DFT results

Formula  Case  Functional  Remark  Change from the bulk in the spacing between cation layers 1 and 2 (counted from the surface, mean of both faces) [%]
unsupported 2-cation-layer HfO2 (110) slab cleaved from the tetragonal P42/nmc phase  indexed on a 3.6 × 3.6 × 5.2 Å cell, in-plane lattice relaxed, with areas as cut, bare  r2SCAN+rVV10  this method missed its lab check; the film left that phase as it relaxed, and what it became depends on the search  -5.2